DFT results

crystal & space group & system & method & remark & result \\
\hline
regular O atom near the interface of amorphous SiO2 on rutile SnO2(101) & - & 1.9 Å into the amorphous SiO2 from interface 1, total charge +1, reaction: O-H → H on another O, sought towards the channel's middle & HISS & one path at one site in one model; a route with other bond changes is lower; not checked against measurements & E_TS − E_IS 1.18 eV; backward barrier 0.37 eV \\
substitutional Si on the Ru sublattice at the Σ7 (321)/[-111] STGB in CsCl-type RuAl & - & solute on the Ru site 1.5 Å away from the interface plane, boundary area of 1.00 nm² per solute atom & r2SCAN & not checked against measurements; the solute relaxes over 1 Å off that site & impurity segregation energy with respect to a substitutional lattice site in bulk RuAl (negative if bound) -0.39 eV \\
α-Al2O3 & - & Al interstitial, total spin moment of 0 μB in the +3 charge state and 1 μB in the +2 charge state & r2SCAN & one charge is never the lowest (negative U); this method missed its lab check & trap level E_t − E_v (2+/3+) 6.07 eV; trap depth E_c − E_t (2+/3+) 1.08 eV \\
c-Si & - & substitutional C paired with substitutional Zn, global-minimum configuration found for each charge state & r2SCAN & the spin is unsure & relaxation volume in charge state 0 -21.6 Å3; rate of change of formation energy with (001) in-plane biaxial tensile strain at charge 0 165 meV/%; rate of change of the formation energy with uniaxial-stress tensile strain along [110], q = 0, lowest value over orientations 39 meV/%; strain sensitivity of the defect formation energy under [110] uniaxial tensile stress, signed maximum over orientations (q = 0) 116 meV/% \\
interstitial In in a-SiCN:H with 21 at.% H & - & q = +1 e, averaged over the simulation cells & r2SCAN & the glass is a bond-switching model; the guest binds to a flaw of the glass in some cells & Bader atomic charge of In at the migration starting point 0.76 e; total spin moment at the initial state (IS) of the hop 0.0 μ_B; nearest-neighbor distance of In in the initial state of migration 2.63 Å; distortion energy of the amorphous matrix in the initial state of migration -1.29 eV \\
bare tetragonal SrTiO3(001), TiO2-ended & - & ordered monolayer of the phosphonic acid C10H6F17O3P (R-PO(OH)2 → RPO3H* + H*, R = 1H,1H,2H,2H-perfluorodecyl, H* on a surface anion) & optB88-vdW on rev-vdW-DF2 geometries & not checked against measurements; a small difference, which magnifies errors & ΔE per added molecule (1.65 → 2.20 molecules/nm², ΔE < 0 favorable) -3.6 eV; ΔE per added molecule (2.20 → 3.30 molecules/nm², ΔE < 0 favorable) -4.7 eV \\
α-cristobalite SiO2(101) with 4.9 single silanols per nm² & - & band of the Si-O stretch of OH bonded to Si (mixed with the bend of OH bonded to Si; motion of the slab's own bonds; 5 modes per cell) at the reacting site before the step O-H* + Ru(EtCp)(dmpd) → O-Ru(dmpd)* + EtCpH (dmpd = 2,4-dimethylpentadienyl), 1.6 nm² cell & rev-vdW-DF2 & such values missed their lab check in r2SCAN+rVV10 & mean harmonic wavenumber weighted by IR intensity 894 cm-1 \\
TaB2 & P6/mmm & interstitial In & r2SCAN & not checked against measurements; the ideal crystal is unstable in this method; it pushes an atom of B off its site & solution energy of In relative to bulk In 12.61 eV \\
subsurface C interstitial at the Si-terminated ZrSi2(021) surface & - & axes c < a < b, 1.6 C atoms/nm², most stable site 2.58–5.16 Å below the surface & rev-vdW-DF2 & - & maximum displacement of the host atoms 0.36 Å; host strain energy E_strain 1.01 eV \\
OsAl & Pm-3m & interstitial Ar, preferred site, Ar with 4 Al and 2 Os as neighbors, host Os displaced from regular lattice positions & r2SCAN & rough, from a coarse k-mesh & defect relaxation volume 28.1 Å3 \\
α-GaN & - & interstitial Rh, charge +2, spin 1/2, about Cs symmetry, nucleus: Ga with 4 N at 1.82 to 2.07 Å and 1 Rh at 2.29 Å, 2.29 Å from the atom with the most spin & r2SCAN on HSE06 geometries & the isotropic part lacks core polarization; in a test radical the isotropic part was over 25% off the all-electron value & gallium-69 contact hyperfine constant -23.8 MHz; axial hyperfine coupling constant b of ⁶⁹Ga (with A∥ = a + 2b) 1.35 MHz \\
HF-adsorbed a-InGaZnO4 (3.4 HF/nm², initially bare surface) & - & removal of one surface atom as GaF3(g), 1.16 nm² supercell & rev-vdW-DF2//r2SCAN+rVV10 & not checked against measurements; a rebuilt layer, which a real surface needn't reach; an upper bound; one patch of a glass that a learned potential made & E_rem, lowest value among the sites found, any ligands sourced from the surface 5.83 eV \\
β-Ga2O3 & - & interstitial N, charge-neutral, 1 unpaired spin & r2SCAN & - & on-site IFC of N (softest axis) 4.8 eV/Å²; middle eigenvalue of the on-site force-constant matrix of N 30.0 eV/Å²; on-site IFC of N (stiffest axis) 46.5 eV/Å² \\
a-In-Zn-O (cation ratio In:Zn = 5:1) & - & In atom (bonded to 6 O at 2.09 to 2.40 Å), non-defective cell, melt-quench realization 5 & LAK on r2SCAN geometries & such values missed their lab check, which had only other elements; a learned potential made the glass & ¹¹⁵In NMR quadrupolar coupling parameter C_Q -210 MHz \\
N on O's site with added F near the interface of amorphous HfO2 on amorphous In2O3 & - & 0.6 Å into the amorphous In2O3 from interface 1 & HISS & one site in one model; includes a wider rearrangement of the stack; its depth differs with its charge; not checked against measurements & E_bind of F (isolated-atom reference, positive = stable against loss of the atom), same charge +1 with and without the atom 3.89 eV; E_bind of F (isolated-atom reference, positive = stable against loss of the atom), same charge 0 with and without the atom 3.72 eV \\
ZrO2 (polar orthorhombic, No. 29) doped with La on 3.12% of cation sites and H on 1.56% of anion sites & - & zero external stress, single Zr31LaO63H SQS cell, concerted ferroelectric switching via tetragonal geometry & r2SCAN & not checked against measurements & polarisation switching barrier 42.6 meV per formula unit; energy offset of the reversed-polarization state from the starting state, without dopant migration 11.5 meV per formula unit; spontaneous polarization P_s (half the switched charge along c) 48.8 μC/cm2 \\
Al3Sc & Pm-3m & Pd substituting for Al at the (111) coherent twin boundary, reflection twin, referenced to its site in the bulk & r2SCAN (VASP) & not checked against measurements & site energy at 0.0 Å from the fault center with 8 Al and 4 Sc neighbors -0.129 eV; site energy at 2.3 Å from the fault center with 8 Al and 4 Sc neighbors 0.090 eV; site energy at 4.7 Å from the fault center with 8 Al and 4 Sc neighbors 0.000 eV \\
amorphous In-Zn oxide (In:Zn = 1:1) & - & O atom (bonded to 3 In; 3.10 Å from the defect) at an O vacancy holding one H (charge -1; as H on metal; the missing O was bonded to 1 In and 3 Zn; nearest metals Zn at 2.2 Å, Zn at 2.2 Å, Zn at 2.2 Å, In at 2.3 Å and Zn at 2.7 Å) & LAK on r2SCAN geometries & such values missed their lab check; a learned potential made the glass; it may ionize in a larger cell; metals trap two of the electrons, and in HSE06 such forms are almost never as stable as charge +1 & electric quadrupole coupling constant C_Q of the O-17 nucleus 2.16 MHz \\
h-BN & P63/mmc & Be on B's site next to N on B's site, at the measured lattice, charge +1, atom: B with 3 N at 1.42 to 1.51 Å, 2.5 Å from the defect & HSE06 ΔSCF on r2SCAN geometries & such values missed their lab check, which had only other elements & ΔE_B(B 1s) relative to the perfect crystal 1.93 eV \\
4H-SiC(0001), with one OH on each top Si atom & - & ordered monolayer of the aminosilane C10H16F9NSi (O-H* + R-SiMe2(NMe2) → O-SiMe2R* + HNMe2, R = 1H,1H,2H,2H-perfluorohexyl), 2.04 molecules per nm², 1 per cell & rev-vdW-DF2 & on the hexagonally stacked one of this polytype's two terraces & tail gauche bond count 0 per cell; average number of molecule–surface bonds 1 per molecule; bond length between the molecule's anchoring Si atom and the substrate O 1.68 Å \\
bixbyite In2O3 & - & Os at the In position, In sublattice position coordinated by 6 O atoms, mean separation 2.19 Å, total spin magnetization 2 μB (charge state +3), 3 μB (charge state +2), metastable state of the +2 defect & r2SCAN & from an extrapolated curve; such barriers missed their lab check, and real ones can be far lower & electron capture barrier E_b (classical, CCD, initial charge state q = +3) 0.02 eV \\
VSi2 & P6222 & free-standing 0.95 nm diameter [0001] nanowire, 36 atoms per repeat, as V12Si24 & PBEsol on rescaled r2SCAN geometries & this method missed its lab check on elements' work functions & work function 4.36 eV \\
adsorbate-free Cu (100) facet & - & Cl atom (in Cl3Si; bonded to Si) of reacted SiCl4 (split into Cl3Si (on Cu) and Cl (on Cu)), coverage = 0.99/nm2 & PBEsol ΔSCF on r2SCAN+rVV10 geometries & its lab check passed, but had no case like this; other products may be lower & Cl 2p3/2 binding energy (referenced to the Fermi level, calibrated to one measured line) 199.19 eV \\
amorphous In-Ga-Zn oxide (In:Ga:Zn = 3:2:1) & - & O atom (bonded to 1 In, 1 Ga and 1 Zn; 2.95 Å from the defect) at an O vacancy holding one H (charge +1; as H on metal; the missing O was bonded to 2 In and 2 Ga; nearest metals Ga at 1.8 Å, Ga at 2.1 Å, In at 2.5 Å, In at 2.6 Å and In at 3.6 Å) & r2SCAN & such values missed their lab check; a learned potential made the glass & electric quadrupole coupling constant C_Q of the O-17 nucleus 4.62 MHz; electric field gradient asymmetry parameter 0.78 \\
a 4-atom In cluster on β-Si3N4(10-10) with 4.5 NH2 and 4.5 NH per nm² & - & lowest form found, unreacted with the surface & r2SCAN+rVV10 & this method missed its lab check & island binding energy per atom with respect to well-separated adatoms (> 0 if bound) 0.91 eV; mean adsorption energy per atom relative to free atoms (positive = exothermic) 1.79 eV; dissociation energy into adsorbed 2-atom and 2-atom clusters 2.01 eV \\
aqueous-phase oxidation by peroxyacetic acid of the Si-Si bond in silicon modeled as a SiF3-Si(OH)3 cluster & - & multistep oxidation in 1 M etchant with 3 extra explicit solvent waters & ωB97M-V/SMD//B3LYP-D4 & this method missed its lab check & ΔE_elec of the reactant complex vs. separated reactants -53.5 kJ/mol; electronic energy ΔE of transition state 1 (hydrogen transfer and Si–O bond formation) referenced to the free reactants -34.4 kJ/mol; relative electronic energy of the adduct intermediate (separated reactants set to zero) -56.8 kJ/mol; electronic energy of the second transition state relative to the separated reactants, Si-O forms, Si-Si breaks, O-O breaks and H transfer -32.4 kJ/mol; electronic energy of the product complex relative to the isolated reactants -645.1 kJ/mol \\
non-crystalline In–Ga–Zn oxide with [In]:[Ga]:[Zn] = 1:1:4 & - & Zn atom (neighbours O at 1.93, 1.94 and 2.05 Å; H at 1.86 Å; nearest metal Zn at 2.91 Å; 1.86 Å from the defect) at an O vacancy holding one H (charge +1; as H on metal; the missing O was bonded to 2 In and 2 Zn; nearest metals In at 1.9 Å, Zn at 2.0 Å, Zn at 2.2 Å, In at 3.0 Å and Ga at 3.0 Å) & LAK on r2SCAN geometries & such values missed their lab check; a learned potential made the glass & C_Q(⁶⁷Zn) 31.1 MHz; electric field gradient asymmetry parameter 0.28 \\
amorphous Ga-Zn oxide (Ga:Zn = 2:1) & - & Zn atom (bonded to 4 O; 3.27 Å from the defect) at interstitial H (charge -1; as a hydroxyl; nearest metals Zn at 2.3 Å, Ga at 2.4 Å, Zn at 2.9 Å, Ga at 2.9 Å and Ga at 3.1 Å) & LAK on r2SCAN geometries & such values missed their lab check; a learned potential made the glass; metals trap two of the electrons; includes a lasting rearrangement of the glass & C_Q(⁶⁷Zn) -11.4 MHz \\
a-In-Ga-O (cation ratio In:Ga = 1:5) & - & O atom (bonded to 1 In and 2 Ga; to 3 Ga without the defect; 2.06 Å from the defect) at an O vacancy holding one H (charge +1; as H on metal; the missing O was bonded to 1 In and 2 Ga; nearest metals Ga at 1.7 Å, In at 2.2 Å, Ga at 2.8 Å, Ga at 3.0 Å and Ga at 3.3 Å) & r2SCAN & not checked against measurements; a learned potential made the glass; includes a lasting rearrangement of the glass; without the cell's charged background, about 0.2 eV higher per unit of positive charge; with the core hole its sign may differ & initial-state contribution to the O 1s binding energy shift from the average over O atoms in the defect-free film -0.22 eV; initial-state O 1s core-level binding energy shift relative to the same atom in the defect-free structure -0.05 eV \\
wurtzite ZnO & P63mc & Ag at the Zn position paired with Mg at the Zn position, charge +1, spin 1, about C1 symmetry, nucleus: Zn with 4 O at 1.95 to 2.02 Å, 3.41 Å from the atom with the most spin & HSE06 & the isotropic part lacks core polarization & principal component of A(⁶⁷Zn) with the smallest absolute value -4.91 MHz; middle ⁶⁷Zn A-tensor principal value (ordered by magnitude) -5.45 MHz; largest-magnitude principal value of the ⁶⁷Zn hyperfine tensor -7.04 MHz \\
adsorbate-free Rh (111) facet & - & Cl atom (bonded to Ga, and to Rh of the surface; one of 2 alike) of intact adsorbed GaCl3, coverage = 1.01/nm2 & r2SCAN ΔSCF on r2SCAN+rVV10 geometries & its lab check passed, but had no case like this; at best metastable, as a reacted form is lower & Cl 2p3/2 binding energy (referenced to the Fermi level, calibrated to one measured line) 198.07 eV \\
aqueous cleavage of the In-O bond of In(OH)2(H2O)-OSn(OH)3 (a cluster model of an oxide of In, Ga, Zn or Sn, such as IGZO or ITO) by HF & - & 1 M etchant, 3 more waters treated explicitly, bond from the metal to the incoming group forms first & ωB97M-V/C-PCM//B3LYP-D4 & this method missed its lab check; a structure keeps a stray imaginary mode; includes the metal's uptake of water; the metal may hold too few waters; forms with a further bridge, which can be much lower, were left out & G(product complex) − G(separated reactants) at 25 °C -104.5 kJ/mol \\